Within DD-RSH-CAM, a Pd interstitial defect in zircon-type HfSiO4 (remark: a lower state may be missing; a further charge may be stable; this method missed its lab check) is found to have a q_max (stable charge states) of 4 e.
Within r2SCAN+rVV10, tetragonal (P42/nmc) ZrO2 with V on 3.12% of the cation sites and N on 1.56% of the anion sites (stress-free, one quasi-random Zr31VO63N cell) is found to have an effective coordination number (ECN) of N of 1.0 and an average first-shell bond length of N of 1.698 angstrom.
A C atom (in C9H17N2O3Ti; bonded to H and 2 C; C-C 1.34 to 1.47 Å) of the adsorbed product of the step O-Ti(C5H5)(NMe2)2* + O3 → O-Ti(NMe2)2(C5H5O3)* (earlier: TiCp(NMe2)3 binds at O-H and loses NMe2 as HNMe2) on (101) surface of α-cristobalite SiO2 with a single-silanol density of 4.9 nm⁻² (θ = 0.61 nm⁻²) was studied in HSE06 ΔSCF on r2SCAN+rVV10 geometries (remark: its lab check passed, but had no case like this; the product may have lower forms), where its C 1s binding energy (referenced to the vacuum level of the adsorbate-free surface, calibrated to one measured line) equals 290.53 eV.
Within BEEF-vdW on rev-vdW-DF2 geometries, an ordered monolayer of C6H6O (R-OH → RO* + ½ H2, R = phenyl) on bare Rh(111) surface (surface density 4.6 molecules per nm², 2 in each cell) (remark: this kind of calculation missed its lab check; such changes were mostly too negative) is found to have a work function change upon coating of -1.23 eV.
Within RPBE//r2SCAN+rVV10, the reaction GaCl3(g) → GaCl2* + Cl* (dissociative adsorption; GaCl2 goes to the As atom and Cl to the Ga atom) at the two atoms of one dimer (bare Ga and bare As) on bare GaAs (001) face with the α variant of the centered 4×4 reconstruction (dimer at the centre of its block, simulation cell of 1.28 nm²) (remark: r2SCAN+rVV10 missed its lab check on barriers) is found to have a transition-state energy relative to the adsorbed state of 0.32 eV, an apparent activation energy (TS relative to the separated reactants) of -0.01 eV and a ΔE‡_rev of 0.11 eV.
the reaction AlH2(N(CH3)3)* → AlH2* + N(CH3)3* on Al-terminated D023-ZrAl3(110) was studied in rev-vdW-DF2, where its Al-N bond length in the transition state (breaking bond) equals 3.02 angstrom, its magnitude of the imaginary frequency at the transition state in the rigid-slab approximation equals 54 1/cm, its Q_ads^TS (Bader, net) equals -0.57 e and its ΔZPE‡ (forward) equals -0.04 eV.
An O atom (bonded to 2 In and 1 Ga; 3.11 Å from the defect) at an O vacancy with one H 2.3 Å away (charge +1; as H on metal; the missing O was bonded to 1 In, 1 Ga and 2 Zn; the metals nearest to the vacant site are Ga at 2.0 Å, Zn at 2.2 Å, Zn at 2.4 Å, In at 3.0 Å and Ga at 3.1 Å) in amorphous InGaZnO4 was studied in HSE06 on r2SCAN geometries (remark: such values missed their lab check; a learned potential made the glass), where its C_Q(¹⁷O) equals 4.32 MHz.
layered hexagonal (held flat) Al0.75Sc0.25N with Zr on 6.25% of the cation sites and compensating vacancies on 2.08% of the cation sites (clamped to the wurtzite phase's (0001) plane at 0% biaxial strain, one quasi-random Al32Sc12Zr3N48 cell) was studied in HSE06 on r2SCAN+rVV10 geometries (remark: this method missed its lab check), where its calculated bandgap energy (counting any defect levels) equals 2.66 eV.
An ordered monolayer of the phosphonic acid C6H7O3P (R-PO(OH)2 → RPO3H* + ½ H2, R = phenyl) on bare Re(0001) surface (surface density 5.08 molecules per nm², 2 in each cell) was studied in rev-vdW-DF2, where its average number of bonds anchoring the adsorbate to the surface equals 3 per molecule and its bond length ⟨r(O_mol–Re_surf)⟩ equals 2.26 angstrom.
Within ωB97M-V//ωB97X-D3(BJ), the gas-phase protolysis MoH2(EtCp)2 + HCOOH → MoH2(EtCp)(HCOO) + EtCpH (EtCpH: 1-ethylcyclopentadiene) is found to have an Eckart-barrier tunneling enhancement factor at the highest saddle point at 100 °C of 1, an Eckart-barrier tunneling enhancement factor at the highest saddle point at 200 °C of 1, an Eckart-barrier tunneling enhancement factor at the highest saddle point at 300 °C of 1 and an Eckart-barrier tunneling enhancement factor at the highest saddle point at 400 °C of 1.
single Cd atom on Te-deficient freestanding monolayer 1H-MoTe2, one Te atom removed from the top surface (at the highest point of the minimum-energy path through the sheet) was studied in r2SCAN+rVV10, where its Δz from the sheet mid-plane (positive upward) equals -2.68 angstrom, its net Bader charge of Cd equals 0.46 e, its Hirshfeld moment on Cd equals 0.01 μ_B, its total magnetic moment equals 0.0 μ_B, its r_min(Cd–Te) equals 2.63 angstrom and its deformation energy, E_def, of the 2D sheet equals 2.92 eV.
Within HSE06, O-site C complexed with a Cu interstitial defect in α-Al2O3 (charge 0, spin 1/2, about C1 symmetry, nucleus: Cu with 1 C at 1.91 Å, 5 O at 2.04 to 2.10 Å and 2 Al at 2.21 to 2.23 Å, part of the defect and with the most spin) (remark: not checked against measurements) is found to have a ⁶³Cu quadrupole coupling constant C_Q of -40.1 MHz and an asymmetry parameter of the electric-field-gradient (EFG) tensor of 0.09.
Within r2SCAN+rVV10, a wurtzite Al0.67Sc0.33N(0001) thin-film capacitor with its top and bottom Mo(110) electrodes shorted together (8 cation planes thick, ordered alloy with zigzag chains of the rarer cation, bcc Mo strained to fit the film, abrupt single-domain model, with 1/3 N removed for each outermost cation at its top interface, polarized away from the top interface, planes counted from the interface that the polarization points away from) (remark: not checked against measurements) is found to have an average Bader charge of the cations in cation plane 7 of 2.22 e and an average Bader charge of the cations in cation plane 8 of 2.03 e.
Within r2SCAN+rVV10, a zero-bias junction of w-Al0.67Sc0.33N(0001) with Ti-terminated TiN(111) on both sides (8 cation planes thick, ordered alloy with zigzag chains of the rarer cation, rock-salt TiN strained to fit the film, single domain, with Si in place of all the outermost cations at its top interface, polarized toward the top interface, planes counted from the interface that the polarization points away from) (remark: not checked against measurements; the electrode is strained by up to 5.6%) is found to have an average Bader charge of the cations in cation plane 7 of 2.25 e and an average Bader charge of the cations in cation plane 8 of 1.16 e.
Within r2SCAN on a learned potential's geometries, an added hydrogen atom in amorphous Ru72B28 (average over structural realizations) (remark: a learned potential made the glass) is found to have a mean jump length along the easiest percolating path of 1.4 angstrom.
gaseous BMe2(NCO) (name: (isocyanato)dimethylborane) was studied in binary-encounter-Bethe (BEB) theory on G0W0 levels//ωB97X-D3(BJ) (remark: not checked against measurements), where its electron energy at the peak of the ionisation cross section equals 80 eV.